Computed values

Pb2SiO4 (Pmc21), on the lattice of Pb2GeO4
functional: r2SCAN
mean distance to the closest neighbouring atom: 1.824 Å
⟨dNN⟩ (Si site, 3-fold coordination): 1.578 Å

FeBi₂TiO₆ (R-3, no. 148), +3% biaxial strain in the (0001) plane, other dimensions held
functional: r2SCAN
mean distance to the closest neighbouring atom: 2.086 Å
smallest first-neighbour distance of iron: 2.204 Å
distance from iron to the furthest atom in its first coordination sphere: 2.204 Å

chromic oxide (Immm, no. 71), spins 120° spiral
functional: PBEsol
mean distance to the closest neighbouring atom: 1.968 Å

MgAu₃Mn (P2₁/m, no. 11), on the lattice of MnAu3Al
functional: r2SCAN
mean distance to the closest neighbouring atom: 2.731 Å
⟨dNN⟩ (Mg site, 12-fold coordination): 2.875 Å

Al₆Hf₁₀N (P-31m, no. 162), on the lattice of Hf10Ga6N
functional: r2SCAN
mean distance to the closest neighbouring atom: 2.576 Å
⟨dNN⟩ (Al site, 12-fold coordination): 2.987 Å

Sc₂CoO (R-3m, no. 166), -3% uniaxial strain along [0001], other dimensions held
functional: r2SCAN
mean distance to the closest neighbouring atom: 2.318 Å
smallest first-neighbour distance of scandium: 2.244 Å
distance from scandium to the furthest atom in its first coordination sphere: 2.244 Å

HgEu₃STe₃ (R3m, no. 160), +3% biaxial strain in the (11-20) plane, other dimensions held
functional: PBEsol
mean distance to the closest neighbouring atom: 3.079 Å
smallest first-neighbour distance of mercury: 3.076 Å
distance from mercury to the furthest atom in its first coordination sphere: 3.272 Å

InGa2TeSe2 (P3m1), +2% biaxial strain in the (0001) plane, other dimensions held
functional: HSE06+D3
mean distance to the closest neighbouring atom: 2.586 Å
smallest first-neighbour distance of selenium: 2.545 Å
distance from selenium to the furthest atom in its first coordination sphere: 2.640 Å

Nb5W2 (R-3m), on the lattice of V5W2
functional: r2SCAN
mean distance to the closest neighbouring atom: 2.583 Å
⟨dNN⟩ (Nb site, 8-fold coordination): 2.631 Å

tellurium(IV) oxide (C2/c, no. 15), +4.5% shear strain between [100] and [010]
functional: HSE06+D3
mean distance to the closest neighbouring atom: 1.904 Å
smallest first-neighbour distance of oxygen: 1.900 Å
distance from oxygen to the furthest atom in its first coordination sphere: 2.080 Å

tantalum(V) oxide (C2/m, no. 12), +4.5% shear strain between [001] and [010]
functional: HSE06
mean distance to the closest neighbouring atom: 1.870 Å
smallest first-neighbour distance of tantalum: 1.847 Å
distance from tantalum to the furthest atom in its first coordination sphere: 2.072 Å

CaIr2In2 (I4/mmm), +3% uniaxial strain along [001], other dimensions held
functional: r2SCAN
mean distance to the closest neighbouring atom: 2.753 Å
smallest first-neighbour distance of iridium: 2.452 Å
distance from iridium to the furthest atom in its first coordination sphere: 2.752 Å

hafnium dioxide (P4₂/mnm, no. 136), on the lattice of TaO2
functional: PBEsol
mean distance to the closest neighbouring atom: 2.016 Å
⟨dNN⟩ (Hf site, 6-fold coordination): 2.037 Å

TaHf₂Se₆ (R-3, no. 148), +1.6% biaxial strain in the (0001) plane, other dimensions held
functional: r2SCAN+D3(BJ)
mean distance to the closest neighbouring atom: 2.628 Å
smallest first-neighbour distance of selenium: 2.616 Å
distance from selenium to the furthest atom in its first coordination sphere: 2.669 Å

Ru7Co (Fm-3m), +1.6% biaxial strain in the (001) plane, other dimensions held
functional: r2SCAN
mean distance to the closest neighbouring atom: 2.672 Å
smallest first-neighbour distance of ruthenium: 2.672 Å
distance from ruthenium to the furthest atom in its first coordination sphere: 2.693 Å

Cr₇Ge (Pm-3, no. 200)
functional: r2SCAN
remark: doubtful
mean distance to the closest neighbouring atom: 2.305 Å
smallest first-neighbour distance of chromium: 2.229 Å

Pt₄FeMn₃ (P2/m, no. 10), on the lattice of Mn3FeNi4
functional: PBEsol
mean distance to the closest neighbouring atom: 2.466 Å
average distance from the Pt site to the atoms in its nearest-neighbour shell: 2.595 Å

indium(III) antimonide (R3m, no. 160), on the lattice of BiSb
functional: PBEsol
mean distance to the closest neighbouring atom: 3.185 Å
⟨dNN⟩ (In site, 3-fold coordination): 3.185 Å

skippenite (Bi₂Se₂Te) (R-3m, no. 166), +4.5% biaxial strain in the (11-20) plane, other dimensions held
functional: HSE06+D3
mean distance to the closest neighbouring atom: 2.940 Å
smallest first-neighbour distance of bismuth: 2.861 Å
distance from bismuth to the furthest atom in its first coordination sphere: 3.260 Å

hexagonal Sb₂Te (P-3m1, no. 164), +3% uniaxial strain along [11-20], other dimensions held
functional: r2SCAN+D3(BJ)
mean distance to the closest neighbouring atom: 2.981 Å
smallest first-neighbour distance of tellurium: 3.000 Å
distance from tellurium to the furthest atom in its first coordination sphere: 3.194 Å

Ti4RuAlC2 (P-6m2), on the lattice of Zr4RuAlC2
functional: r2SCAN
mean distance to the closest neighbouring atom: 2.420 Å
⟨dNN⟩ (Ti site, 3-fold coordination): 2.233 Å

In3Te2S2 (C2/m), on the lattice of Sc3Te2S2
functional: r2SCAN
mean distance to the closest neighbouring atom: 2.710 Å
⟨dNN⟩ (In site, 6-fold coordination): 2.779 Å

SnIn₂BaO₆ (R-3, no. 148), on the lattice of SrIn2SnO6
functional: r2SCAN
mean distance to the closest neighbouring atom: 2.132 Å
⟨dNN⟩ (Ba site, 6-fold coordination): 2.599 Å

tetragonal barium titanium oxide, +1.8% shear strain between [100] and [001]
functional: r2SCAN
mean distance to the closest neighbouring atom: 2.078 Å
smallest first-neighbour distance of oxygen: 1.848 Å
distance from oxygen to the furthest atom in its first coordination sphere: 2.090 Å

WO3 (P-421m), +3% shear strain between [110] and [001]
functional: r2SCAN
mean distance to the closest neighbouring atom: 1.798 Å
smallest first-neighbour distance of oxygen: 1.775 Å
distance from oxygen to the furthest atom in its first coordination sphere: 2.015 Å

Pd₂PtFe (P3m1, no. 156), spins tetrahedral
functional: PBEsol
mean distance to the closest neighbouring atom: 2.623 Å

SnGe2C3Si2 (P1), +2.4% biaxial strain in the (001) plane, other dimensions held
functional: HSE06
mean distance to the closest neighbouring atom: 2.034 Å
smallest first-neighbour distance of silicon: 1.930 Å
distance from silicon to the furthest atom in its first coordination sphere: 2.008 Å

tetradymite (Bi2Te2S) (R-3m), +6.75% shear strain between [1-100] and [0001]
functional: HSE06+D3
mean distance to the closest neighbouring atom: 2.997 Å
smallest first-neighbour distance of tellurium: 3.010 Å
distance from tellurium to the furthest atom in its first coordination sphere: 3.022 Å

CoPd2Cu4 (R3m), on the lattice of CoPd2Ni4
functional: PBEsol
mean distance to the closest neighbouring atom: 2.507 Å
⟨dNN⟩ (Cu site, 12-fold coordination): 2.545 Å

PbSiP2 (P3m1), -4.5% biaxial strain in the (0001) plane, other dimensions held
functional: rev-vdW-DF2
mean distance to the closest neighbouring atom: 2.345 Å
smallest first-neighbour distance of lead: 2.640 Å
distance from lead to the furthest atom in its first coordination sphere: 2.640 Å

ZnSnSe₂, two-dimensional structure, +2.4% biaxial strain in its plane
functional: r2SCAN
mean distance to the closest neighbouring atom: 2.583 Å
geometric thickness (center to center of the outermost atoms): 4.759 Å
smallest first-neighbour distance of selenium: 2.407 Å
distance from selenium to the furthest atom in its first coordination sphere: 2.758 Å

InAlFe₃Si₃ (P-1, no. 2), +2% biaxial strain in the (001) plane, other dimensions held
functional: HSE06
mean distance to the closest neighbouring atom: 2.325 Å
smallest first-neighbour distance of iron: 2.235 Å
distance from iron to the furthest atom in its first coordination sphere: 2.895 Å